First-principles data

1. niobium mononitride (space group Fm-3m), under uniaxial strain perpendicular to (100), in-plane lattice parameters fixed: DFT (r2SCAN) (remark: in r2SCAN the structure is unstable, or nearly so, even before it's strained) volumetric strain at a tensile strain of 1.2% 1.2 %, volumetric strain at a tensile strain of 3% 3.0 %, volumetric strain at a tensile strain of 6% 6.0 %, volumetric strain at a tensile strain of 9% 9.0 %, volumetric strain at a tensile strain of 12% 12.0 %, volumetric strain at a tensile strain of 15% 15.0 %
2. monoclinic hafnia, Al substituting for Hf paired with Sc substituting for Hf, charge -1, spin 1/2, about C1 symmetry, nucleus: Al with 6 O at 1.84 to 2.18 Å, part of the defect, 1.87 Å from the atom with the most spin: r²SCAN on HSE06 geometries (remark: this charge is never the stable one) ²⁷Al CQ -4.33 MHz, Voronoi spin population of the atom -0.005 electrons
3. O-site Cl in amorphous In-Ga mixed oxide ([In]:[Ga] = 1:1), avg. over sites: HSE06 (relaxed in HSE06) + transition-state theory with r²SCAN prefactors (remark: a learned potential made the glass; not checked against measurements; a lower hop is often missed; one hop doesn't show how mobile it is) log10 ν for the lowest-barrier Cl move to another site, ν in s⁻¹, q = +1, at 100 °C -13.8, log10 ν for the lowest-barrier Cl move to another site, ν in s⁻¹, q = +1, at 250 °C -6.2, log10 ν for the lowest-barrier Cl move to another site, ν in s⁻¹, q = +1, at 400 °C -2.0
4. amorphous In-Zn-O with In:Zn = 2:1, O atom (bonded to 3 In and 1 Zn; 3.81 Å from the defect) at interstitial H (charge +1; as a hydroxyl; nearest metals Zn at 2.4 Å, In at 2.6 Å, In at 2.8 Å, In at 2.9 Å and In at 3.0 Å): HSE06 on r²SCAN geometries (remark: such values missed their lab check; a learned potential made the glass; the structure isn't a minimum in HSE06; the sign means little, as η is near 1) ¹⁷O quadrupolar coupling constant C_Q 2.00 MHz
5. ordered Ga0.75Al0.25P (space group P-43m), Co substituting for Al, ordered alloy: DD-RSH-CAM (remark: this method missed its lab check on levels) emission linewidth at 300 K for electron capture by the 0 charge state 0.21 eV
6. magnesia, Ga substituting for Mg paired with an interstitial H atom, charge state -2, C_3v symmetry: PBEsol at r²SCAN's lattice H–Ga bond length at the defect (78-site supercell, single k-point) 1.710 Å
7. CH2OH adsorbed on Rh(211) precovered with 1.7 (MeCp) per nm², 1.78 nm² cell: rev-vdW-DF2 (remark: the layer has a lower arrangement that the search missed) q_Bader(ads) -0.12 e, work function change upon adsorption, ΔΦ -0.03 eV, largest harmonic frequency of the adsorbed species 3201 cm⁻¹
8. rutile stannic oxide (space group P4_2/mnm), Bi substituting for Sn, net spin moment: 1 μB for charge 0, 0 μB for charge -1: r²SCAN + one-dimensional multiphonon theory with HSE06 coupling (remark: other routes probably dominate; such values missed their lab check badly, and real capture can be far faster) direct multiphonon hole capture cross-section at 300 K, charge state -1 1.8e-19 cm²
9. ordered Hf0.5Zr0.5O2 (space group Pc), C substituting for O paired with Ta substituting for Hf, polar orthorhombic phase, Hf and Zr in alternate (001) planes, charge -1, on the O site with 2 Hf at 2.12 to 2.24 Å and 2 Zr at 2.15 to 2.26 Å, atom: C with 1 Ta at 1.94 Å, 2 Zr at 2.15 to 2.22 Å and 1 Hf at 2.22 Å, part of the defect: DFT (r2SCAN) net Bader charge on C in the ground state -1.66 e
10. α-quartz SiO2 (space group P3221), Ir on Si's site, charge -1, spin 1, about C2 symmetry, nucleus: Si with 4 O at 1.60 to 1.63 Å, 3.03 Å from the atom with the most spin, mean of 2 alike: DD-PBE0 on HSE06 geometries Voronoi spin population of the atom 0.001 electrons
11. bilayer of MoSiGeN4 (N-Si-N-Mo-N-Ge-N from the bottom) sliding from AbBcBbA BaAcAaB to AbBcBbA CbBaBbC stacking, site letters run upward through the stack, cations lowercase and anions uppercase: DFT (LDA) (remark: not checked against measurements; the LDA lacks long-range dispersion) interlayer binding energy (in AbBcBbA BaAcAaB stacking) 12.63 meV/Å²
12. TiN(100) with In in place of one Ti atom 2.2 Å below the surface: RPBE on rescaled rev-vdW-DF2 geometries (remark: the same calculation in rev-vdW-DF2 missed its lab check on pure metals) substitution energy of In for Ti (In referenced to gas-phase InH3 minus 3/2 H2, Ti to solid Ti) 4.47 eV, energy of the impurity at this site relative to the same kind of site 4.2 Å deep (negative means more stable here) 0.19 eV
13. 4H-SiC (space group P63mc), Al on Si's site next to Ge on Si's site, 4H polytype, charge 0, spin 1/2, on the hexagonal site of Si and the hexagonal site of Si, about C1 symmetry, nucleus: C with 3 Si at 1.88 Å and 1 Ge at 1.98 Å, 6.3 Å from the atom with the most spin: r²SCAN on HSE06 geometries (remark: probably depends on the cell's size; in a test radical the isotropic part was over 25% off the all-electron value) isotropic HFCC for ¹³C 10.2 MHz, b(¹³C) (where A∥ = a + 2b) 7.25 MHz
14. CoTi intermetallic (space group Pm-3m), one C atom captured by the Co monovacancy, C coordination: 2 Co + 4 Ti: DFT (r2SCAN) (remark: run without spin, though r2SCAN and PBEsol would make the crystal ferromagnetic) shortest carbon-cobalt distance 1.88 Å, shortest carbon-titanium distance 2.05 Å, separation between C and the nearest non-vacant Co site of the ideal lattice 1.47 Å, distance from C to the nearest Co vacancy 3.3 Å
15. aqueous SiF3-OSiH3 + F⁻ reaction (Si–O cleavage, SiO2 cluster model), without additional explicit water molecules, etchant 1 mol L⁻¹, associative route: PBE0-D3(BJ)/SMD//B3LYP-D4 (remark: this method missed its lab check; no saddle was found, so a constrained structure stands in for it; with so few waters the separated reactants lie too high, so the etchant seems too reactive) ΔG_TS2 relative to the free reactants (Si-O breaking, T = 25 °C) 34.8 kJ mol⁻¹
16. heavily phosphorus-doped ZnTe (F-43m, 1.1×10²¹ dopant atoms/cm³ on 6.25% of the tellurium sites), periodically arranged neutral dopants, cell fixed to the undoped r2SCAN+rVV10 one: DFT (r2SCAN) (remark: the same calculation in HSE06 missed its lab check) SOC correction to m*_opt for the undoped host with rigid bands filled to the same hole density 21 %
17. reaction Ta(CH3OH)N* → TaN* + CH3OH* on N-terminated ε-TaN(10-11): harmonic transition-state theory on optB88-vdW//rev-vdW-DF2 (remark: the same calculation in rev-vdW-DF2 missed its lab check on barriers) log₁₀ of the forward rate constant kf (s⁻¹) at 200 °C 2.5, log₁₀ of the forward rate constant kf (s⁻¹) at 300 °C 4.3, log₁₀ of the forward rate constant kf (s⁻¹) at 400 °C 5.5, log10(k_rev/s⁻¹) at 300 °C, per site at unit coverages 3.4
18. clean β-Mo2N (001) surface, ordered monolayer of the amine C8H19N (R-NH2 → RNH2*, R = octyl): rev-vdW-DF2 (remark: not checked against measurements; r2SCAN+rVV10's magnetism here may be an artefact; the uncoated surface has a lower, rebuilt form; a small difference, which magnifies errors) differential reaction energy per molecule from 3.69 to 5.54 molecules/nm² (negative = favorable) -1.4 eV
19. amorphous In-Zn-O with In:Zn = 1:2, 24 In atoms, defect-free quenched configuration #4: HSE06 on r²SCAN geometries (remark: such values missed their lab check, which had only other elements; a learned potential made the glass) average absolute nuclear quadrupole coupling constant C_Q of ¹¹⁵In across all sites 191 MHz, average absolute nuclear quadrupole coupling constant (C_Q) of ¹¹⁵In for the 14 sites with 5-fold oxygen coordination 180 MHz, average absolute nuclear quadrupole coupling constant (C_Q) of ¹¹⁵In for the 10 sites with 6-fold oxygen coordination 207 MHz
20. bond scission HCOOH(a) → HCOO(a) + H(a) on Ru(10-15) with an ethylbenzene adlayer of 1.8 molecules/nm², 1.69 nm² cell, PhEt: ethylbenzene: r²SCAN+rVV10//rev-vdW-DF2 (remark: the same calculation in rev-vdW-DF2 missed its lab check on clean surfaces' barriers) reverse activation energy relative to the separately adsorbed products 2.22 eV
21. on-surface decomposition of Al(N(CH3)2)3Cl* to Al(N(CH3)2)3* and Cl* on D0₂₃ ZrAl3(110) with Al termination: harmonic transition-state theory on rev-vdW-DF2 (remark: this method missed its lab check on barriers) log₁₀ of the forward rate constant kf (s⁻¹) at 200 °C 6.8, log₁₀ of the forward rate constant kf (s⁻¹) at 300 °C 8.1, log₁₀ of the forward rate constant kf (s⁻¹) at 400 °C 9.0, log10(k_rev/s⁻¹) at 300 °C, per site at unit coverages 3.0
22. clean W(110), surface W atom (bonded to 10 W, and to Si of the adsorbate; level with the adsorbate-free surface's top heavy atom; W-W 2.70 to 3.19 Å, W-adsorbate Si 2.75 Å) beside reacted SiI4 (split into Si (on W) and 4 × I (on W)), coverage = 0.88/nm2: r²SCAN on r²SCAN+rVV10 geometries (remark: other products may be lower) W Bader charge (ground state) 0.16 e, QTAIM charge of W in the presence of the core hole, including the hole's charge -0.43 e
23. Al2SbAs (space group P-4m2), O on As's site, an ordered alloy: DD-RSH-CAM (remark: this method missed its lab check) most positive stable charge 1 e, minimum stable charge state -1 e
24. alpha-aluminum oxide, C substituting for Al paired with C substituting for O, charge 0, spin 1/2, about C1 symmetry, nucleus: Al with 5 O at 1.84 to 2.00 Å and 1 C at 2.06 Å, 2.06 Å from the atom with the most spin: DD-PBE0 on HSE06 geometries ²⁷Al CQ -2.75 MHz, Voronoi spin population of the atom 0.047 electrons
25. β-Si3N4(0001) surface with 6.0 NH2 groups and 6.0 NH groups per nm², etch step (*N)2(*NH)SiH + HF(g) + H2O(g) → (*N)2(*NH)SiF + H2(g) + H2O(g) (HF replacing H, with H2O as the proton's relay), 1.50 nm² supercell: transition-state theory on HSE06-D3(BJ)//r²SCAN+rVV10 (remark: r2SCAN+rVV10 missed its lab check on barriers; a higher saddle may lie on the way) log10 of the elementary-step rate constant in s⁻¹ from the adsorbed state at T = 25 °C -23.3, log10 of the elementary-step rate constant in s⁻¹ from the adsorbed state at T = 250 °C -7.8, log10 of the elementary-step rate constant in s⁻¹ from the adsorbed state at T = 600 °C 0.4
26. acid hydrolysis of the In–As bond in the InAs cluster model In(OH)2(H2O)-AsH2 by aqueous H3O⁺, 6 additional explicit water molecules, 1 M etchant, hydrolysis: ωB97M-V/SMD//B3LYP-D4 (remark: this method missed its lab check; the metal has fewer neighbors than in many solids, so may react far more easily than its film; the metal may hold too few waters; ωB97M-V's barriers on metals are below measured ones) ΔG‡(25 °C, largest rise from reactants or any earlier minimum) 94.6 kJ mol⁻¹, decadic logarithm of the Eyring–Polanyi rate per bond in s⁻¹ at 25 °C with etchant at 1 mol dm⁻³ -3.8
27. clean Cu(100), surface Cu atom (bonded to 8 Cu, and to Si of the adsorbate; level with the adsorbate-free surface's top heavy atom; one of 2 alike) beside the adsorbed product of the step SiH2Cl2 → SiH2Cl* + Cl*, coverage = 0.99/nm2: r²SCAN ΔSCF on r²SCAN+rVV10 geometries (remark: its lab check passed, but had no case like this; the product may have lower forms) Cu 2p3/2 BE (vs. EF, one-point calibration to experiment) 932.85 eV, Cu 2p3/2 binding energy shift relative to the substrate peak 0.04 eV, initial-state part of BE(Cu 2p3/2) − BE(substrate Cu 2p3/2) -0.07 eV, final-state term of ΔEB(Cu 2p3/2) relative to the substrate peak 0.11 eV
28. C on O's site with added H near the interface of amorphous SiO2 on amorphous InGaZnO4, 6.7 Å into the amorphous InGaZnO4 from interface 2: DFT (r2SCAN) (remark: one site in one model; the passivant doesn't stay bonded at the defect; its depth differs with its charge; this method missed its lab check) relaxed O-H bond length, charge +7 0.973 Å, harmonic O-H stretch wavenumber, charge state +7 3587 cm⁻¹, anharmonic O-H stretch wavenumber, charge state +7 3367 cm⁻¹, harmonic O–D stretching frequency, charge state +7 2611 cm⁻¹, anharmonic O-D stretching frequency, charge state +7 2495 cm⁻¹
29. amorphous In-Ga-Zn oxide (In:Ga:Zn = 2:1:3), In atom (bonded to 6 O at 2.15 to 2.37 Å), defect-free, quenched sample 5: DFT (r2SCAN) (remark: such values missed their lab check, which had only other elements; a learned potential made the glass) ¹¹⁵In quadrupolar coupling constant C_Q 77 MHz, quadrupolar asymmetry parameter ηQ 0.44
30. amorphous In-Ga-Zn-O (In:Ga:Zn = 4:1:1), O atom (bonded to 1 In, 1 Ga and 1 Zn; 3.75 Å from the defect) at an O vacancy (charge 0; the missing O was bonded to 2 In, 1 Ga and 1 Zn; nearest metals Zn at 1.7 Å, Ga at 1.7 Å, In at 2.4 Å, In at 2.4 Å and Ga at 3.3 Å): HSE06 on r²SCAN geometries (remark: such values missed their lab check; a learned potential made the glass) ¹⁷O quadrupolar coupling constant C_Q 5.22 MHz
31. a free-standing (011) film of 8 cation layers cut from polar orthorhombic (Pca21) ZrO2, polar axis c, with 3 HF taken up on each face per 38 Å² cell: r²SCAN+rVV10 (remark: not checked against measurements; includes the effect of the field from its faces' net charge; the bare film is only metastable) integral adsorption energy per HF, starting from the uncovered film (negative for exothermic uptake) -2.069 eV
32. sp²-bonded a-BN with one extra Ni atom, charge q = +1, EF − E_VBM = Eg/2, mean of the per-cell minimum-energy sites: DFT (r2SCAN) (remark: not checked against measurements; the glass is a bond-switching model; the glass settled further in some cells) solution energy relative to bulk Ni 1.24 eV, solution energy relative to an isolated Ni atom -3.35 eV